Relaxed structures from a DFT study of Co on C's site at the Lomer edge dislocation in C (Fd-3m)

They can include metastable forms and reference structures, such as a clean host or a free molecule. Learned potentials proposed many of the starting structures, and made any amorphous part.

The defect in the dipole's cell (C559Co, net moment 1 μB), relaxed in r2SCAN:
560
Lattice="12.608 -12.6352 -1.2587 12.6073 12.6352 1.2585 0 0 10.0687" pbc="T T T"
C 12.607 -11.264 -0.001
C 13.981 -10.372 0
C 11.469 -10.329 0
C 12.908 -7.663 -0.001
C 15.444 -7.685 0
C 7.975 -7.566 0
C 10.435 -7.629 0
C 11.686 -6.756 -0.001
C 14.189 -6.768 -0.001
C 16.75 -6.779 -0.001
C 6.722 -6.734 0
C 9.223 -6.739 0
C 5.483 -4.229 0
C 7.964 -4.231 0
C 10.4 -4.133 -0.001
C 12.866 -4.07 -0.001
C 15.411 -4.032 -0.001
C 18.015 -3.97 -0.001
C 20.639 -3.97 -0.001
C 6.724 -3.432 0
C 4.313 -3.299 0
C 9.136 -3.305 0
C 11.559 -3.191 -0.001
C 14.064 -3.149 -0.001
C 16.648 -3.088 -0.001
C 22.009 -3.087 -0.001
C 19.328 -2.997 -0.001
C 7.525 -0.85 0
C 5.928 -0.844 0
C 9.951 -0.55 0
C 0.985 -0.458 0.003
C 3.509 -0.529 0.003
C 12.465 -0.476 0
C 15 -0.426 0
C 23.659 -0.412 0.003
C 17.607 -0.312 0
C 21.053 -0.309 0
C 12.467 -12.15 1.256
C 14.065 -9.479 1.258
C 11.558 -9.438 1.258
C 12.866 -8.559 1.258
C 15.411 -8.597 1.258
C 10.399 -8.498 1.258
C 6.722 -5.899 1.258
C 9.223 -5.893 1.258
C 11.686 -5.874 1.258
C 14.189 -5.861 1.258
C 16.751 -5.851 1.258
C 19.327 -5.847 1.258
C 5.469 -5.065 1.258
C 7.976 -5.066 1.258
C 10.435 -5.002 1.258
C 12.908 -4.966 1.258
C 15.444 -4.944 1.258
C 18.033 -4.904 1.258
C 6.724 -2.624 1.258
C 4.38 -2.432 1.258
C 9.07 -2.44 1.258
C 11.469 -2.3 1.258
C 13.979 -2.255 1.258
C 16.582 -2.184 1.258
C 22.076 -2.182 1.258
C 19.327 -2.073 1.258
C 5.641 -1.672 1.258
C 7.81 -1.677 1.258
C 3.323 -1.421 1.258
C 10.131 -1.437 1.258
C 12.606 -1.362 1.258
C 15.14 -1.31 1.258
C 23.519 -1.3 1.258
C 17.775 -1.189 1.258
C 20.885 -1.186 1.258
C 5.174 1.197 1.258
C 8.274 1.182 1.26
C 2.537 1.321 1.258
C 10.911 1.304 1.259
C 13.447 1.357 1.259
C 15.922 1.432 1.259
C 22.738 1.443 1.258
C 18.245 1.674 1.259
C 20.416 1.677 1.258
C 6.713 2.073 1.259
C 3.976 2.191 1.258
C 9.461 2.176 1.261
C 12.071 2.249 1.259
C 14.583 2.296 1.259
C 16.985 2.436 1.259
C 21.675 2.444 1.258
C 19.33 2.626 1.258
C 5.423 4.907 1.258
C 8.011 4.902 1.259
C 10.599 4.941 1.259
C 13.142 4.968 1.256
C 15.617 5.002 1.259
C 18.076 5.067 1.258
C 6.717 5.848 1.258
C 9.294 5.85 1.259
C 11.859 5.863 1.256
C 14.366 5.878 1.257
C 16.829 5.895 1.258
C 15.656 8.509 1.259
C 10.638 8.604 1.258
C 13.188 8.573 1.273
C 11.987 9.495 1.261
C 14.503 9.459 1.263
C 12.607 -11.265 2.516
C 13.981 -10.373 2.516
C 11.469 -10.33 2.516
C 12.908 -7.663 2.517
C 15.444 -7.685 2.516
C 7.975 -7.567 2.517
C 10.435 -7.629 2.517
C 11.686 -6.756 2.517
C 14.189 -6.768 2.517
C 16.75 -6.779 2.516
C 6.722 -6.734 2.517
C 9.223 -6.739 2.517
C 5.483 -4.229 2.517
C 7.964 -4.231 2.516
C 10.399 -4.133 2.517
C 12.866 -4.07 2.517
C 15.411 -4.032 2.516
C 18.015 -3.97 2.516
C 20.639 -3.97 2.516
C 6.724 -3.432 2.517
C 4.313 -3.299 2.516
C 9.136 -3.305 2.517
C 11.559 -3.191 2.517
C 14.064 -3.149 2.517
C 16.648 -3.088 2.516
C 22.009 -3.087 2.516
C 19.328 -2.997 2.516
C 7.524 -0.851 2.516
C 5.927 -0.844 2.516
C 9.951 -0.551 2.517
C 0.985 -0.459 2.514
C 3.509 -0.529 2.513
C 12.465 -0.476 2.517
C 15 -0.426 2.517
C 23.659 -0.413 2.513
C 17.608 -0.312 2.516
C 21.053 -0.309 2.516
C 5.004 0.318 2.515
C 8.444 0.306 2.517
C 2.398 0.437 2.515
C 11.053 0.421 2.517
C 13.588 0.471 2.516
C 16.102 0.545 2.517
C 22.558 0.556 2.515
C 18.532 0.847 2.516
C 20.131 0.85 2.516
C 6.717 2.998 2.517
C 4.041 3.094 2.517
C 9.397 3.083 2.517
C 11.986 3.147 2.517
C 14.493 3.19 2.517
C 16.918 3.304 2.517
C 21.742 3.309 2.517
C 19.33 3.434 2.517
C 5.406 3.974 2.517
C 8.028 3.968 2.517
C 10.635 4.03 2.517
C 13.184 4.071 2.517
C 15.653 4.132 2.517
C 18.089 4.232 2.517
C 20.57 4.234 2.517
C 16.829 6.743 2.517
C 9.295 6.781 2.517
C 11.859 6.773 2.517
C 14.366 6.762 2.516
C 15.618 7.636 2.517
C 8.014 7.731 2.517
C 10.604 7.69 2.517
C 13.144 7.673 2.517
C 14.591 10.35 2.517
C 12.072 10.391 2.517
C 13.451 11.286 2.517
C 12.468 -12.151 3.774
C 14.064 -9.48 3.775
C 11.559 -9.439 3.775
C 12.866 -8.559 3.775
C 15.411 -8.597 3.775
C 10.399 -8.499 3.775
C 6.723 -5.899 3.775
C 9.223 -5.893 3.775
C 11.686 -5.874 3.775
C 14.189 -5.861 3.775
C 16.75 -5.851 3.775
C 19.324 -5.848 3.774
C 5.471 -5.064 3.775
C 7.976 -5.066 3.775
C 10.436 -5.002 3.775
C 12.908 -4.966 3.775
C 15.444 -4.945 3.775
C 18.031 -4.904 3.775
C 6.725 -2.624 3.775
C 4.382 -2.43 3.773
C 9.07 -2.44 3.775
C 11.469 -2.3 3.775
C 13.979 -2.255 3.775
C 16.582 -2.184 3.775
C 22.076 -2.182 3.774
C 19.327 -2.073 3.775
C 5.642 -1.671 3.775
C 7.811 -1.676 3.775
C 3.33 -1.412 3.766
C 10.132 -1.437 3.775
C 12.606 -1.362 3.775
C 15.14 -1.31 3.775
C 23.517 -1.292 3.768
C 17.775 -1.189 3.775
C 20.885 -1.186 3.775
C 5.171 1.195 3.774
C 8.274 1.181 3.773
C 2.536 1.319 3.774
C 10.911 1.304 3.774
C 13.447 1.357 3.774
C 15.922 1.432 3.774
C 22.739 1.441 3.774
C 18.246 1.674 3.774
C 20.417 1.677 3.775
C 6.713 2.073 3.774
C 3.975 2.19 3.775
C 9.461 2.175 3.772
C 12.071 2.249 3.774
C 14.583 2.296 3.774
C 16.985 2.436 3.774
C 21.676 2.443 3.775
C 19.33 2.625 3.775
C 5.423 4.907 3.775
C 8.011 4.902 3.774
C 10.599 4.94 3.774
C 13.142 4.968 3.777
C 15.617 5.002 3.774
C 18.076 5.067 3.775
C 6.717 5.848 3.775
C 9.294 5.85 3.774
C 11.859 5.863 3.777
C 14.366 5.878 3.776
C 16.829 5.895 3.775
C 15.656 8.509 3.774
C 10.638 8.604 3.775
C 13.187 8.573 3.76
C 11.987 9.495 3.772
C 14.503 9.459 3.77
C 12.607 -11.266 5.034
C 13.98 -10.374 5.034
C 11.469 -10.33 5.034
C 12.907 -7.664 5.034
C 15.443 -7.685 5.034
C 7.976 -7.567 5.034
C 10.435 -7.629 5.034
C 11.686 -6.757 5.034
C 14.188 -6.769 5.034
C 16.748 -6.78 5.033
C 6.724 -6.734 5.034
C 9.223 -6.739 5.034
C 5.486 -4.228 5.033
C 7.965 -4.231 5.034
C 10.4 -4.133 5.034
C 12.866 -4.07 5.034
C 15.411 -4.032 5.034
C 18.013 -3.971 5.033
C 20.635 -3.973 5.033
C 6.725 -3.432 5.033
C 4.315 -3.298 5.033
C 9.136 -3.305 5.034
C 11.559 -3.191 5.034
C 14.064 -3.149 5.034
C 16.648 -3.088 5.033
C 22.011 -3.089 5.034
C 19.327 -2.998 5.033
C 7.524 -0.85 5.033
C 5.927 -0.845 5.034
C 9.951 -0.55 5.033
C 0.987 -0.458 5.032
C 3.506 -0.532 5.032
C 12.465 -0.476 5.033
C 15 -0.426 5.033
C 23.662 -0.414 5.032
C 17.608 -0.312 5.034
C 21.054 -0.309 5.034
C 5.002 0.316 5.033
C 8.444 0.308 5.033
C 2.397 0.436 5.033
C 11.052 0.421 5.033
C 13.588 0.471 5.033
C 16.102 0.545 5.033
C 22.559 0.554 5.033
C 18.531 0.847 5.033
C 20.131 0.849 5.034
C 6.715 2.997 5.032
C 4.04 3.094 5.033
C 9.391 3.073 5.026
C 11.983 3.14 5.031
C 14.493 3.186 5.032
C 16.92 3.3 5.031
C 21.742 3.308 5.034
C 19.33 3.434 5.033
C 5.404 3.973 5.033
C 8.024 3.964 5.031
C 10.62 4.01 5.023
C 13.182 4.064 5.033
C 15.657 4.125 5.029
C 18.089 4.231 5.033
C 20.57 4.233 5.033
C 16.83 6.743 5.033
C 9.291 6.778 5.033
C 11.853 6.77 5.039
C 14.37 6.763 5.033
C 15.619 7.638 5.034
C 8.012 7.73 5.033
C 10.603 7.687 5.034
C 13.153 7.682 5.021
C 12.066 10.409 5.019
C 14.612 10.376 5.017
C 13.456 11.295 5.028
C 13.237 8.703 6.164
C 12.468 -12.151 6.293
C 14.064 -9.48 6.292
C 11.559 -9.439 6.292
C 12.866 -8.559 6.292
C 15.411 -8.597 6.292
C 10.399 -8.499 6.292
C 6.728 -5.899 6.292
C 9.225 -5.893 6.292
C 11.686 -5.874 6.292
C 14.188 -5.861 6.292
C 16.747 -5.851 6.292
C 19.313 -5.848 6.292
C 5.48 -5.064 6.292
C 7.979 -5.066 6.292
C 10.436 -5.002 6.292
C 12.907 -4.966 6.292
C 15.443 -4.945 6.292
C 18.026 -4.905 6.292
C 6.724 -2.624 6.292
C 4.38 -2.432 6.293
C 9.07 -2.44 6.292
C 11.469 -2.299 6.292
C 13.979 -2.254 6.292
C 16.582 -2.184 6.292
C 22.079 -2.184 6.292
C 19.328 -2.074 6.292
C 5.64 -1.672 6.292
C 7.811 -1.676 6.292
C 3.323 -1.419 6.293
C 10.132 -1.436 6.292
C 12.606 -1.362 6.292
C 15.14 -1.31 6.292
C 23.524 -1.297 6.292
C 17.775 -1.189 6.292
C 20.888 -1.187 6.292
C 5.171 1.194 6.292
C 8.275 1.182 6.292
C 2.536 1.319 6.292
C 10.91 1.303 6.292
C 13.447 1.357 6.292
C 15.922 1.432 6.292
C 22.739 1.44 6.292
C 18.245 1.674 6.292
C 20.417 1.677 6.292
C 6.713 2.073 6.292
C 3.975 2.19 6.292
C 9.461 2.175 6.29
C 12.07 2.247 6.291
C 14.584 2.295 6.292
C 16.985 2.436 6.291
C 21.676 2.442 6.292
C 19.33 2.625 6.292
C 5.42 4.906 6.292
C 8.003 4.898 6.289
C 10.576 4.903 6.269
C 13.135 4.954 6.292
C 15.625 4.988 6.283
C 18.078 5.066 6.291
C 6.711 5.846 6.291
C 9.277 5.84 6.287
C 11.815 5.812 6.28
C 14.373 5.859 6.285
C 16.832 5.894 6.291
C 15.659 8.512 6.287
C 10.636 8.593 6.291
C 11.993 9.521 6.278
C 14.522 9.491 6.265
C 12.607 -11.265 7.552
C 13.981 -10.373 7.551
C 11.469 -10.33 7.551
C 12.907 -7.663 7.551
C 15.443 -7.685 7.551
C 7.976 -7.567 7.551
C 10.435 -7.629 7.551
C 11.686 -6.756 7.551
C 14.188 -6.768 7.551
C 16.748 -6.78 7.551
C 6.724 -6.734 7.551
C 9.223 -6.739 7.551
C 5.486 -4.228 7.552
C 7.965 -4.23 7.551
C 10.4 -4.132 7.551
C 12.866 -4.07 7.551
C 15.411 -4.032 7.551
C 18.013 -3.971 7.551
C 20.635 -3.973 7.551
C 6.725 -3.431 7.551
C 4.316 -3.298 7.552
C 9.136 -3.305 7.551
C 11.559 -3.191 7.551
C 14.064 -3.149 7.551
C 16.648 -3.088 7.551
C 22.011 -3.089 7.551
C 19.327 -2.998 7.551
C 5.927 -0.845 7.551
C 7.525 -0.85 7.551
C 9.951 -0.55 7.551
C 0.987 -0.458 7.553
C 3.506 -0.532 7.553
C 12.465 -0.476 7.551
C 15 -0.426 7.551
C 23.662 -0.414 7.552
C 17.608 -0.312 7.551
C 21.054 -0.309 7.551
C 5.003 0.317 7.551
C 8.444 0.308 7.551
C 2.397 0.436 7.552
C 11.052 0.421 7.551
C 13.588 0.471 7.551
C 16.102 0.545 7.551
C 22.559 0.554 7.551
C 18.531 0.847 7.551
C 20.131 0.849 7.551
C 6.716 2.997 7.551
C 4.04 3.094 7.551
C 9.393 3.075 7.551
C 11.982 3.138 7.551
C 14.493 3.185 7.551
C 16.919 3.301 7.551
C 21.742 3.308 7.551
C 19.33 3.434 7.551
C 5.404 3.973 7.551
C 8.024 3.965 7.551
C 10.624 4.011 7.551
C 13.181 4.062 7.551
C 15.655 4.126 7.551
C 18.089 4.231 7.551
C 20.57 4.233 7.551
C 11.649 6.588 7.55
C 14.47 6.683 7.551
C 16.847 6.744 7.551
C 9.251 6.775 7.551
C 15.632 7.636 7.551
C 7.992 7.725 7.551
C 10.557 7.659 7.551
Co 13.032 7.668 7.552
C 12.081 10.404 7.551
C 14.598 10.365 7.551
C 13.455 11.292 7.551
C 12.467 -12.15 8.811
C 14.064 -9.479 8.81
C 11.558 -9.438 8.81
C 12.866 -8.559 8.81
C 15.411 -8.597 8.81
C 10.399 -8.498 8.809
C 6.723 -5.899 8.81
C 9.223 -5.893 8.81
C 11.686 -5.874 8.809
C 14.189 -5.861 8.81
C 16.75 -5.851 8.81
C 19.324 -5.848 8.81
C 5.471 -5.064 8.81
C 7.976 -5.066 8.81
C 10.436 -5.002 8.81
C 12.908 -4.966 8.809
C 15.444 -4.944 8.81
C 18.031 -4.904 8.81
C 6.725 -2.624 8.81
C 4.382 -2.43 8.812
C 9.07 -2.44 8.81
C 11.469 -2.299 8.81
C 13.979 -2.254 8.81
C 16.582 -2.184 8.81
C 22.076 -2.182 8.81
C 19.327 -2.073 8.809
C 5.642 -1.671 8.81
C 7.811 -1.676 8.81
C 3.33 -1.412 8.82
C 10.132 -1.436 8.81
C 12.606 -1.362 8.81
C 15.14 -1.31 8.81
C 23.517 -1.292 8.816
C 17.775 -1.189 8.81
C 20.885 -1.186 8.809
C 5.171 1.195 8.81
C 8.275 1.182 8.81
C 2.536 1.319 8.81
C 10.91 1.303 8.81
C 13.447 1.357 8.81
C 15.922 1.432 8.81
C 22.739 1.441 8.81
C 18.245 1.674 8.81
C 20.416 1.677 8.809
C 6.713 2.073 8.81
C 3.975 2.19 8.81
C 9.461 2.175 8.812
C 12.07 2.247 8.811
C 14.584 2.295 8.81
C 16.985 2.436 8.81
C 21.676 2.443 8.81
C 19.33 2.625 8.809
C 5.42 4.907 8.81
C 8.003 4.898 8.812
C 10.576 4.904 8.832
C 13.135 4.954 8.81
C 15.625 4.988 8.819
C 18.078 5.066 8.81
C 6.711 5.846 8.81
C 9.277 5.84 8.815
C 11.816 5.813 8.822
C 14.374 5.859 8.816
C 16.832 5.894 8.811
C 15.659 8.512 8.815
C 10.636 8.593 8.811
C 11.993 9.521 8.824
C 14.522 9.492 8.837
C 13.238 8.705 8.939
C 5.004 0.318 10.07
C 8.445 0.308 10.069
C 2.398 0.437 10.07
C 11.053 0.421 10.069
C 13.588 0.471 10.069
C 16.102 0.545 10.068
C 22.558 0.556 10.07
C 18.531 0.848 10.068
C 20.131 0.85 10.068
C 6.716 2.997 10.069
C 4.04 3.094 10.068
C 9.391 3.073 10.076
C 11.983 3.14 10.071
C 14.493 3.186 10.07
C 16.92 3.3 10.071
C 21.742 3.309 10.068
C 19.33 3.434 10.068
C 5.404 3.973 10.069
C 8.024 3.964 10.071
C 10.62 4.01 10.079
C 13.182 4.064 10.069
C 15.657 4.125 10.073
C 18.089 4.231 10.069
C 20.57 4.234 10.068
C 16.83 6.743 10.069
C 9.291 6.778 10.069
C 11.853 6.77 10.062
C 14.37 6.763 10.069
C 15.62 7.638 10.068
C 8.012 7.73 10.069
C 10.603 7.687 10.068
C 13.153 7.682 10.081
C 12.066 10.409 10.083
C 14.612 10.376 10.085
C 13.456 11.295 10.074
